Simulation summary

Task: estimate the GW (G0W0@r2SCAN) result for YBS3 (R32) (start: r²SCAN).
Answer: calculated VBM–CBM gap 3.5 eV

Q: What does r2SCAN give for TaWO5(ClO2) (P-1) (remark: without LO-TO splitting)?
A: The maximum zone-center phonon frequency (no LO-TO splitting) is 990 cm-1.

Q: What does r2SCAN+D4 give for ScTeI (Pmmn) (orbitals: I Sc Te)?
A: The Te p-orbital character of the VBM in the freestanding monolayer is 68 %, the I s-orbital character of the CBM in the freestanding monolayer is 0.0 %, the I p-projected share of the lowest unoccupied states of the isolated monolayer is 3 %, the Sc s-orbital character of the CBM in the freestanding monolayer is 0.0 %, the Sc-d weight at the CBM (freestanding layer) is 86 % and the Te s-orbital character of the CBM in the freestanding monolayer is 0.0 %.

Task: estimate the HSE06 result for Pb2ScSbO6 (R3).
Answer: ΔHf -1.9 eV atom⁻¹

Task: estimate the r2SCAN+D4 result for ScSI (Pmmn).
Answer: calculated direct gap Eg^dir 2.08 eV

Task: estimate the PBEsol result for Ti4As3 (I-43d).
Answer: mean linear thermal expansion coefficient at 300 K (full QHA, PBEsol) 10.8 ×10⁻⁶ K⁻¹, PBEsol thermal expansion mode cancellation ratio −α_neg/α_pos at 300 K 0.0 % and mismatch of mean αL(300–1000 K) with 8 × 10⁻⁶ K⁻¹ (DFT-PBEsol) 3.2 ×10⁻⁶ K⁻¹

Q: What does a calculation of effective masses (r2SCAN on HSE06's structure, without spin-orbit coupling) give for CaB2C4 (Amm2)?
A: The minimum eigenvalue of the hole effective-mass tensor is 0.19 m₀, the mh* along the heaviest direction is 0.99 m₀, the splitting between the top two valence bands at the VBM is 0.06 eV, the closest approach in energy of the next band to the lowest conduction band in the vicinity of the CBM is 1.65 eV, the minimum VB1–VB2 splitting over states near the VBM is 0.00 eV and the direction-averaged effective mass of electrons or holes, whichever is heavier (r2SCAN) is 0.31 m₀.

Task: estimate the r2SCAN+rVV10 result for KGe2Br5 (I4/mcm).
Answer: crystal density 4.12 g cm⁻³, E_hull (compound itself excluded from the hull) 2 meV atom⁻¹ and cohesive energy per atom 2.99 eV atom⁻¹